DFT results

At the r2SCAN + harmonic transition-state theory level, regular bond between two silicon atoms near the Si(001)/Si₄O₅N₂ interface (0.1 Å into the amorphous Si4O5N2 from interface 2, total charge 0, reaction: among the atoms of Si-Si + H2O, a step that breaks Si-Si and O-H and forms Si-H, Si-O and Si-H) (remark: one path at one site in one model; a more direct path may be much lower; only H's modes are counted; no tunnelling; not checked against measurements) shows a forward H/D kinetic isotope effect at 125 °C of 5.5, a forward H/D kinetic isotope effect at 400 °C of 2.9, a hydrogen/deuterium rate ratio of the back reaction at 125 °C of 2.8 and a hydrogen/deuterium rate ratio of the back reaction at 400 °C of 1.9.
At the r2SCAN + harmonic transition-state theory level, normal Hf-O bond near the interface of a-HfO₂ on a-In₂O₃ (1.5 Å into the amorphous HfO2 from interface 2, total charge 0, reaction: Hf-O + H2O → Hf-OH + H-O) (remark: one path at one site in one model; the bonds that change differ from those named; only H's modes are counted, with one too many at the saddle; no tunnelling; not checked against measurements) shows a forward H/D kinetic isotope effect at 125 °C of 0.9, a forward H/D kinetic isotope effect at 400 °C of 0.9, a hydrogen/deuterium rate ratio of the back reaction at 125 °C of 1.1 and a hydrogen/deuterium rate ratio of the back reaction at 400 °C of 1.1.